Si0.5Ge0.5(100)-(2×1), with one Cl on each dimer atom, etch step (*Si)2SiCl2 + Cl2(g) → (*Si)SiCl3 + *SiCl (Cl2 breaking the Si-Si back bond; once the site has reacted with 1 Cl2), at the Si that starts bonded to Cl at 2.04, Cl at 2.06, Si at 2.33 and Si at 2.33 Å, whose 2.33 Å bond breaks, 1.22 nm² cell
functional: transition-state theory on rev-vdW-DF2//r²SCAN+rVV10
remark: r2SCAN+rVV10 missed its lab check on barriers; a higher saddle may lie on the way; a lower path may exist; includes the strain of a crowded layer; one random arrangement of the alloy
log10 of the rate of crossing the barrier in s⁻¹ (from the gas at 1 Torr, per free site, 25 °C): -9.4
log10 of the rate of crossing the barrier in s⁻¹ (from the gas at 1 Torr, per free site, 250 °C): -4.4
log10 of the rate of crossing the barrier in s⁻¹ (from the gas at 1 Torr, per free site, 600 °C): -1.6
log10 of the rate constant of crossing the barrier in s⁻¹ (from the adsorbed state, 25 °C): -2.9
log10 of the rate constant of crossing the barrier in s⁻¹ (from the adsorbed state, 250 °C): 3.2

gallium nitride (GaN), Fe_Ga–Sn_Ga complex, charge +1, spin 5/2, about Cs symmetry, nucleus: Sn with 4 N at 2.03 to 2.04 Å, part of the defect, 3.24 Å from the atom with the most spin
functional: PBEsol on HSE06 geometries
remark: the isotropic part lacks core polarization
isotropic ¹¹⁹Sn hyperfine coupling a: -35.6 MHz
axial ¹¹⁹Sn hyperfine coupling b (A∥ = a + 2b): -2.72 MHz

InGaZnO4 with an amorphous structure, reaction In-O + HF → In-F + H-O of one molecule with one In-O bond, at one 2.15 Å bond picked as typical, with the attacked In bonded to 5 O, and the leaving O to 1 Ga, 1 Zn and 2 In at angles of 105°, 106° and 120° to the bond, before the molecule comes
functional: r²SCAN+rVV10
remark: a learned potential made the glass
Bader charge of the attacked In: 1.89 e
Bader charge of the leaving O: -1.27 e

titanium-doped germanium (Fd-3m) with a substitutional dopant concentration of 3.4×10²⁰ cm⁻³ (0.781 at.%), periodic charge-neutral doping, pristine r2SCAN lattice constants, SOC not included, using the L-valley conduction band edge
functional: TASK on r²SCAN geometries
remark: not checked against measurements
shift on doping of the lowest level into which the conduction band edge splits: 0.017 eV
spectral weight of the lowest level into which the conduction band edge splits: 72 %
shift on doping of the second-lowest level into which the conduction band edge splits: 0.121 eV
spectral weight of the second-lowest level into which the conduction band edge splits: 17 %

zinc-blende GaP [F-43m], N on P's site next to Zn on Ga's site, charge -1, C3v symmetry, local vibrational mode: the highest of 2, 2-fold degenerate
functional: r²SCAN
harmonic wavenumber: 522 cm-1
harmonic wavenumber (64-site cell, one k-point): 523 cm-1
harmonic wavenumber (¹⁵N in place of ¹⁴N at the defect's N): 506 cm-1

HZO (HfZrO4) [Pc, No. 7], C_O–Sc_Hf complex, polar orthorhombic phase, Hf and Zr in alternate (001) planes, charge 0, spin 1/2, on the O site with 2 Hf and 1 Zr at a mean 2.11 Å, about C1 symmetry, nucleus: C with 1 O at 1.39 Å, 1 Hf at 2.23 Å, 1 Sc at 2.26 Å and 2 Zr at 2.36 to 2.60 Å, part of the defect and with the most spin
functional: HSE06
remark: this charge is never the stable one
principal ¹³C hyperfine value (smallest in size): -15.3 MHz
principal ¹³C hyperfine value (middle in size): -22.9 MHz
principal ¹³C hyperfine value (largest in size): 156 MHz
core-polarization part of the isotropic ¹³C hyperfine coupling: -66.9 MHz

(101)-oriented alpha-cristobalite SiO2 with a silanol number of 4.9 OH/nm2 (all single silanols), reaction O-SiHCl2* + NH3 → O-SiCl2(NH2)* + H2 (co-reactant's ligand exchange; following O-H* + SiHCl3 → O-SiHCl2* + HCl; the grafted Si is bonded to one O of the surface), slab area 1.63 nm² per cell
functional: transition-state theory on r²SCAN+rVV10
remark: this method missed its lab check on barriers
log10 of the rate constant of crossing the barrier in s⁻¹ (from the adsorbed state, 300 °C): 0.8
log10 of the rate constant of crossing the barrier in s⁻¹ (from the adsorbed state, 400 °C): 2.4

Rh substituting for one N atom in the outermost layer of the TiN(100) surface, off-site relaxation of Rh
functional: RPBE on rescaled rev-vdW-DF2 geometries
remark: the same calculation in rev-vdW-DF2 missed its lab check on pure metals
substitution energy (Rh taken from solid Rh, N returned to gaseous NH3 minus 3/2 H2): 1.51 eV
segregation energy (from the like site 4.3 Å deep, negative if this site is favored): -3.89 eV

HCOOH* → CHOH* + O* on Mo(110) precovered with 10.7 CO/nm², cell cross-section 1.12 nm^2
functional: RPBE//rev-vdW-DF2
reverse activation barrier from the separately adsorbed products: 1.33 eV
energy of the transition state less that on the clean surface, both relative to the gas: 2.28 eV

hydroxylated rutile SnO2(110), with 4.7 terminal OH and 4.7 bridging OH per nm², adsorbed product of the step O-H* + O-Sn(NMe2)3* → (O)2Sn(NMe2)2* + HNMe2 (earlier: Sn(NMe2)4 binds at O-H and loses NMe2 as HNMe2), coverage 0.78 per nm²
functional: r²SCAN on r²SCAN+rVV10 geometries
remark: the product may have lower forms
shift of the vacuum level by the adsorbate (relative to the adsorbate-free surface): -0.83 eV

SiBr3CH3* on Si-terminated ZrSi2(021) (c < a < b)
functional: r²SCAN+rVV10//rev-vdW-DF2
remark: the same calculation in rev-vdW-DF2 missed its lab check on binding energies
harmonic free energy of adsorption at 10 Pa (200 °C): 0.78 eV
harmonic free energy of adsorption at 10 Pa (300 °C): 1.04 eV
harmonic free energy of adsorption at 10 Pa (400 °C): 1.29 eV

hydroxylated monoclinic HfO2(-111), 2.3 terminal and 2.3 bridging OH groups per square nanometre, one impact of a neutral 25 eV Ar atom, incident along the normal, aimed at a point 0.1 Å from the highest Hf atom, on a line that passes 1.78 Å from O 0.7 Å below the top and 0.10 Å from Hf 1.7 Å below the top, slab at 0 K
functional: r²SCAN molecular dynamics
remark: not checked against measurements; one trajectory, not a mean
exit angle of the reflected Ar (from the normal): 11 degrees
scattering angle of the reflected Ar (from its incident direction): 169 degrees

clean m-ZrO2(-111), F atom (bonded to Cl) of intact adsorbed ClF3, surface coverage 0.75 nm⁻²
functional: r²SCAN ΔSCF on r²SCAN+rVV10 geometries
remark: not checked against measurements; at best metastable, as a reacted form is lower; less sure, as electrons probably drifted into a level that the hole pulls down
core-level F 1s binding-energy shift (relative to F bonded to Cl in gaseous ClF3, 1.61 Å from its heavy neighbour): -5.50 eV
final-state (screening) part of the F 1s shift (relative to F bonded to Cl in gaseous ClF3, 1.61 Å from its heavy neighbour): -2.59 eV

amorphous In-Ga-Zn oxide (In:Ga:Zn = 3:2:1), O atom (bonded to 2 In and 1 Zn; 3.01 Å from the defect) at an O vacancy (charge 0; the missing O was bonded to 3 In; nearest metals In at 1.9 Å, In at 1.9 Å, In at 2.5 Å, In at 3.0 Å and Ga at 3.4 Å)
functional: r²SCAN
remark: such values missed their lab check; a learned potential made the glass
quadrupole coupling C_Q of ¹⁷O: 4.39 MHz
field-gradient asymmetry η: 0.32

bare C54-phase TiSi2(001), C atom (bonded to 3 H and C, and to Ti of the surface) of intact adsorbed SiH3(NiPr2), surface coverage 0.64 nm⁻²
functional: PBEsol ΔSCF on r²SCAN+rVV10 geometries
remark: not checked against measurements; the thin slab distorts; the surface is metastable, as it has a lower form; a bond of the surface opens
core-level C 1s binding-energy shift (relative to C bonded to 3 H and C in gaseous SiH3(NiPr2), after adding the adsorbate-free surface's work function): -1.47 eV

an O vacancy near the interface of Al2O3 on Al0.25Ga0.75N(0001), 1.7 Å into the amorphous Al2O3 from interface 2, the N face, (000-1), of Al0.25Ga0.75N against Al2O3, total charge +1, reaction: H in the O vacancy → the vacancy + H on a nearby anion
functional: r²SCAN + harmonic transition-state theory
remark: one path at one site in one model; a higher saddle may be missing; only H's modes are counted, with one too many at the saddle; no tunnelling; not checked against measurements
kinetic isotope effect on the forward rate, hydrogen over deuterium (at 125 °C): 0.4
kinetic isotope effect on the forward rate, hydrogen over deuterium (at 400 °C): 0.6

tetragonal PTO, Au_Pb
functional: r²SCAN
Bader charge of the Au atom (defect charge +1): 1.12 e
Bader charge of the Au atom (defect charge -1): 0.56 e

Al(100) surface carrying 12.6 adsorbed bromine atoms per nm², with no termination before adsorption, reaction HBr(g) → Br(surface) + 1/2 H2(g), 1.27 nm^2 surface supercell
functional: RPBE//r²SCAN+rVV10
remark: r2SCAN+rVV10 missed its lab check; a rebuilt layer, which a real surface needn't reach
mean reaction energy (from zero up to this coverage): -0.93 eV

reaction Ru(Me-amd)2(CO)2* → Ru(Me-amd)2(CO)* + CO* on Ru(0001) precovered with 13.2 Al per nm², 1.59 nm² cell, Me-amd: N,N'-dimethylacetamidinate
functional: RPBE//rev-vdW-DF2
remark: the surface itself rearranges; the search may have missed a lower arrangement of the layer; the reactant is unbound in this method, so this means little
activation barrier from the adsorbed reactant: 2.65 eV

RuAl(110) with 1.0 Br per nm² on its terrace, etch step *Ru + *Br → RuBr(g) (the Ru is an adatom, and takes Br from the terrace), 1.00 nm² cell
functional: RPBE//r²SCAN+rVV10
remark: not checked against measurements; its electronic state is in doubt; r2SCAN+rVV10's magnetism here may be an artefact
reaction energy (to the adsorbed products, before desorption): -0.37 eV

alpha-aluminum oxide, C_O–Cu_i complex, charge 0, spin 1/2, about C1 symmetry, nucleus: O with 4 Al at 1.92 to 2.07 Å and 1 Cu at 2.05 Å, 2.05 Å from the atom with the most spin
functional: HSE06
net p spin on the atom (in its PAW sphere): 0.034 electrons

3C-silicon carbide, N_i, net magnetization 1 μB (q = +2), 0 μB (q = +1)
functional: HSE06
remark: the spin is unsure
mass-weighted displacement ΔQ between the charge states (+2/+1): 1.04 amu^½ Å
largest displacement of an atom between the charge states (+2/+1): 0.09 Å

amorphous In-Zn oxide (In:Zn = 1:2), Zn atom (neighbours O at 1.89, 1.92, 1.99 and 2.03 Å; nearest metal Zn at 2.68 Å; 2.38 Å from the defect) at interstitial H (charge +1; as a hydroxyl; nearest metals Zn at 2.4 Å, Zn at 2.4 Å, Zn at 2.5 Å, Zn at 2.6 Å and In at 2.6 Å)
functional: r²SCAN ΔSCF
remark: not checked against measurements; a learned potential made the glass; without the cell's charged background, about 0.2 eV higher per unit of positive charge
core-level Zn 2p binding-energy shift (relative to its element's mean in the defect-free film): 0.45 eV

Ir(111), with a quarter layer of O in fcc hollows (2×2), N atom (bonded to H and 2 C, and to Ir of the surface) of intact adsorbed HNEtMe, coverage 0.98 per nm²
functional: RPBE ΔSCF on r²SCAN+rVV10 geometries
remark: its lab check passed, but had no case like this
core-level N 1s binding energy (from the Fermi level, calibrated to one measured line): 399.74 eV

bare (111)-oriented rhodium surface, C atom (bonded to 2 H and 2 C; one of 2 alike) of intact adsorbed Ru(EtCp)2, surface coverage 1.01 nm⁻²
functional: r²SCAN+rVV10
remark: partly dissociated, with a bond stretched by over 18%
bond length C-H: 1.10 Å
height above the adsorbate-free surface's top heavy atom: 2.9 Å

diamond cubic Si [Fd-3m], Ir on Si's site, charge -1
functional: r²SCAN
remark: rough, as its electronic state depends on the k-points
distance from Ir to Si (the 3 nearest Si): 2.29 Å
stretching force constant between Ir and Si (the 3 nearest Si): 11.5 eV/Å²
distance from Ir to Si (the 4th nearest Si): 2.34 Å
stretching force constant between Ir and Si (the 4th nearest Si): 10.5 eV/Å²

vapor-phase oxidative addition (OA) step RhCl(PF3) + H2S → RhH(SH)Cl(PF3)
functional: transition-state theory with Eckart tunneling on CCSD(T)//ωB97X-D3(BJ)
remark: the same calculation in ωB97M-V missed its lab check on rates; in ωB97M-V at 300 °C it's limited by collisions, so only an upper bound; part of the path wasn't followed, so the barrier may be higher; needs a change of spin, so may be far slower; another path, which needs no crossing of spins, may set the rate; overstated, as the saddle lies below the reactants; may be far slower at low pressure; its basis overbinds saddles with such heavy atoms, so the barrier is probably too low
log10 of the rate constant in cm³ molecule⁻¹ s⁻¹ (100 °C, singlet path, high-pressure limit): -9.4
log10 of the rate constant in cm³ molecule⁻¹ s⁻¹ (200 °C, singlet path, high-pressure limit): -9.3
log10 of the rate constant in cm³ molecule⁻¹ s⁻¹ (300 °C, singlet path, high-pressure limit): -9.3
log10 of the rate constant in cm³ molecule⁻¹ s⁻¹ (400 °C, singlet path, high-pressure limit): -9.3

(0001) surface of β-Si3N4 covered with NH2 (6.0 nm⁻²) and NH (6.0 nm⁻²), reaction N-Zr(NH2)2(NMe2)* + NH3 → N-Zr(NH2)3* + HNMe2 (co-reactant's ligand exchange; following N-H* + Zr(NMe2)4 → N-Zr(NMe2)3* + HNMe2 and then N-Zr(NMe2)3* + NH3 → N-Zr(NH2)(NMe2)2* + HNMe2 and then N-Zr(NH2)(NMe2)2* + NH3 → N-Zr(NH2)2(NMe2)* + HNMe2; the grafted Zr is bonded to one N, one NH and one NH2 of the surface), slab area 1.50 nm² per cell
functional: HSE06-D3(BJ)//r²SCAN+rVV10 with a ωB97M-V cluster correction
remark: r2SCAN+rVV10 missed its lab check on barriers
activation barrier (from the adsorbed state): 0.93 eV
transition-state energy (relative to the separated reactants): 0.26 eV
reverse barrier (from the adsorbed products): 0.57 eV
overall barrier (largest rise from any state to a later one, desorption included): 0.93 eV